DFT results

When a missing Ni atom (v_{Ni}) in Ni1 Si2 (No. 225) is calculated with LAK + defect scattering theory (remark: not checked against measurements; the real crystal may never be dilute in its defects), the specific residual resistivity (dilute limit) is 18.8 μΩ cm per at.%.

We ran one-shot HSE06 on r2SCAN+rVV10 orbitals and geometries on a free-standing (011) slab of polar orthorhombic (Pca21) HfO₂ with 8 cation layers (polar c axis, 1×2 supercell, 3 OH⁻ adsorbed on the positive surface and as many H⁺ on the negative surface per 74 Å² cell) (remark: this method missed its lab check; it may have no barrier to the lower form; sensitive to the arrangement of H; only metastable; the k-mesh can miss a band edge) and found that its depth of the bulk valence band maximum below the vacuum level of the positive polar face is 8.92 eV and its IP (bulk VBM, P⁻ surface) is 6.69 eV.